DFT results

Crystal  System  Theory  Remark  Result
substitutional C on the Si site near the SiO2/4H-SiC(1-100) interface  depth 0.3 Å on the 4H-SiC side of interface 2, 3C+1O coordination  DFT (r2SCAN)  one site in one model; includes a wider rearrangement of the stack; the same calculation in HSE06 missed its lab check  effective electron correlation energy, U_eff, of the defect in charge state +1 -0.63 eV
interstitial H near the interface of SiO2 on relaxed Si0.75Ge0.25(001)  Si0.75Ge0.25, 8.6 Å from interface 1, bonding to Si: 2 at charge +1, 1 at charge -1  hybrid DFT (HSE06)  one site in one model; its depth differs with its charge; this method missed its lab check  effective electron correlation energy, U_eff, of the defect in charge state 0 -0.47 eV
H_i in the interfacial region of SiO2 on Si(111)  depth of 0.8 Å in amorphous SiO2 from interface 2, 1 O neighbor(s) in charge state +1, 1 Si neighbor(s) in charge state -1  hybrid DFT (HSE06)  one site in one model; its rebonding leaves an atom further out short of a bond; this method missed its lab check  effective electron correlation energy, U_eff, of the defect in charge state 0 -0.01 eV
Al vacancy close to the SiO2/Al0.25Ga0.75N interface for the two polar orientations of Al0.25Ga0.75N  3.9 Å into Al0.25Ga0.75N from interface 2, N-polarity (000-1) face of Al0.25Ga0.75N touching SiO2, 4 bonds to N  TASK  one site in one model; not converged with the cell's size; an unsure charge correction; the same calculation in HSE06 missed its lab check  effective electron correlation energy, U_eff, of the defect in charge state -2 0.51 eV
Ge on Hf's site near the interface of monoclinic HfO2(001) on amorphous SiO2  interface 2, 0.5 Å deep in monoclinic HfO2, 7 bonds to O  TASK  one site in one model; includes a wider rearrangement of the stack; the same calculation in HSE06 missed its lab check  effective electron correlation energy, U_eff, of the defect in charge state 0 4.43 eV
interstitial O near the a-Al2O3/a-In3GaZn2O8 interface  site 2.2 Å deep on the a-Al2O3 side of interface 1, coordination 1 Al + 1 In + 1 O for q = +2, 2 Al + 1 In for q = -2  DFT (r2SCAN)  one site in one model; not converged with the cell's size; the same calculation in HSE06 missed its lab check  effective electron correlation energy, U_eff, of the defect in charge state 0 0.62 eV
near-interface oxygen vacancy in the Al2O3/As-terminated In0.5Ga0.5As(001) stack  5.2 Å into the amorphous Al2O3 from interface 1, the upper (001) face of In0.5Ga0.5As terminated in arsenic, at a site bonded to 3 aluminum atoms  HISS  one site in one model; not converged with the cell's size; a lower structure may be missing; the same calculation in HSE06 missed its lab check  effective electron correlation energy, U_eff, of the defect in charge state +1 -0.14 eV
interstitial Ga near the a-Al2O3/a-InGa3Zn2O8 interface  depth 1.8 Å in amorphous InGa3Zn2O8 measured from interface 1, bonds to 4 O in the +3 charge state and to 3 O and 1 Zn in the +1 state  HISS  one site in one model; includes a wider rearrangement of the stack; not converged with the cell's size; an unsure charge correction; its depth differs with its charge; the same calculation in HSE06 missed its lab check  effective electron correlation energy, U_eff, of the defect in charge state +2 -1.43 eV
interstitial O near the a-Al2O3/a-SiO2 interface  at a depth of 4.7 Å in amorphous Al2O3 from interface 1, bonded to 2 Al + 1 O for q = +1 and to 3 Al for q = -2  hybrid DFT (HSE06)  one site in one model; includes a wider rearrangement of the stack; not converged with the cell's size; its depth differs with its charge; this method missed its lab check  effective electron correlation energy, U_eff, of the defect in charge state 0 2.31 eV
an O vacancy near the interface of amorphous Al2O3 on monolayer WSe2  4.1 Å into the amorphous Al2O3 from interface 1, at a site bonded to 4 Al  HSE06+D3(BJ)  one site in one model; includes a wider rearrangement of the stack; not converged with the cell's size; an unsure charge correction; a lower structure may be missing; this method missed its lab check  effective electron correlation energy, U_eff, of the defect in charge state +1 -1.02 eV
near-interface Al vacancy in Al2O3/Al0.25Ga0.75N(0001)  Al0.25Ga0.75N (0001) Ga-face against Al2O3, interface 1, 3.4 Å into Al0.25Ga0.75N, site bonded to 4 N  hybrid DFT (HSE06)  one site in one model; the defect moves or rebonds away from this site; a broken-symmetry spin state; this method missed its lab check  effective electron correlation energy, U_eff, of the defect in charge state +2 -0.16 eV; effective electron correlation energy, U_eff, of the defect in charge state +1 0.11 eV
interstitial H atom close to the interface of a-Al2O3 with bixbyite-type In2O3(001)  depth of 4.9 Å in amorphous Al2O3 from interface 2, 1 O neighbor(s) in charge state +1, 2 Al neighbor(s) in charge state -1  hybrid DFT (HSE06)  one site in one model; its depth differs with its charge; this method missed its lab check  effective electron correlation energy, U_eff, of the defect in charge state 0 -3.15 eV
H_i in the interfacial region of HfSiO4 on Si(001)  0.6 Å into the Si from interface 1, the upper (001) face of Si against HfSiO4, bonded to 1 O at charge +1, bonded to 2 Hf at charge -1  DFT (r2SCAN)  one site in one model; its depth differs with its charge; the same calculation in HSE06 missed its lab check  effective electron correlation energy, U_eff, of the defect in charge state 0 -1.33 eV
O interstitial in 2:1:2 (In:Ga:Zn) amorphous In-Ga-Zn oxide  at a site where it rests at charge 0 as a peroxide ion, with O bonded to Ga at 1.93 Å, In at 2.32 Å, In at 2.50 Å, and O bonded to Ga at 1.99 Å, Zn at 2.05 Å  DD-PBE0  a learned potential made the glass; not checked against measurements, and a related check on crystals missed; a single hole may be bound too weakly; one site in one model; includes a lasting rearrangement of the glass  U_eff -0.96 eV
interstitial Ga near the a-HfO2/a-InGaZn4O7 interface  site in a-HfO2 at 0.1 Å from interface no. 2, coordinated by 5 O in the +3 state and by 5 O in the +1 state  DFT (r2SCAN)  one site in one model; the same calculation in HSE06 missed its lab check  effective electron correlation energy, U_eff, of the defect in charge state +2 -1.84 eV
As_In point defect close to the HfO2/InAs(001) interface, In-terminated on the InAs side  0.9 Å deep in InAs from its bottom cation-terminated (001) interface with HfO2 (interface 2), site with 2 As and 2 O nearest neighbors  TASK  one site in one model; the same calculation in HSE06 missed its lab check  effective electron correlation energy, U_eff, of the defect in charge state +1 -0.31 eV